DFT results

Formula  Space group  Case  Method  Vacuum work function [eV]
Al₂PdRu  P4/mmm  (211) slab  DFT (r2SCAN)  4.47
YZrB4  P6/mmm  (0001) surface  DFT (r2SCAN)  3.12
Be₃NiTa₂  R3̄m  (022̄1) slab  DFT (r2SCAN)  4.17
Pb₃Y  Pm3̄m  (221) slab  DFT (r2SCAN)  3.71
Sc₃NaS₄  R3̄m  (0001) slab  DFT (PBEsol)  1.63
Lu₂AsTe  P6₃/mmc  (101̄2) slab  r2SCAN+rVV10  3.35
Ti₄ScC₄O  I4/m  (130) slab  DFT (r2SCAN)  3.60
ScSbTe  P4/nmm  (110) slab  DFT (r2SCAN)  4.50
RhMg₂Si₂  C2/m  (201̄) slab  DFT (r2SCAN)  3.44
YTcRu  Cmcm  (011) surface  DFT (r2SCAN)  3.42
Ti2B2C  P63/mmc  (10-13) surface  DFT (PBEsol)  4.72
Ra3PbO  R-3  (10-14) surface  DFT (r2SCAN)  2.12
NiSmBC  P4/nmm  (110) slab, no spin  DFT (r2SCAN)  3.41
BiSc₂Te  Pbcm  (100) slab  r2SCAN+rVV10  3.48
ReTa₃  P4/mmm  (102) slab  DFT (r2SCAN)  4.79
Cu₅K₃Se₅  C222₁  (100) slab  r2SCAN+rVV10  3.92